Computed values

an O vacancy with added N near the interface of amorphous HfO2 on amorphous InGaZn4O7 (6.7 Å into the amorphous InGaZn4O7 from interface 1) was studied in r2SCAN meta-GGA (remark: one site in one model; the glass itself may hold the carrier; includes a wider rearrangement of the stack; the same calculation in HSE06 missed its lab check), where its ε(+3/+2) − E_VBM, a-InGaZn₄O₇ equals 0.30 eV, its ε(+2/+1) − E_VBM, a-InGaZn₄O₇ equals 0.77 eV, its ε(+2/0) − E_VBM, a-InGaZn₄O₇ equals 0.74 eV and its ε(+1/-1) − E_VBM, a-InGaZn₄O₇ equals 0.73 eV.
a Zn vacancy near the interface of amorphous Al2O3 on amorphous InGaZn4O7 (2.4 Å into the amorphous InGaZn4O7 from interface 1) was studied in TASK (remark: one site in one model; one charge is only metastable; the glass itself may hold the carrier; includes a wider rearrangement of the stack; the same calculation in HSE06 missed its lab check), where its ε(0/-2) − E_VBM, a-InGaZn₄O₇ equals -0.40 eV.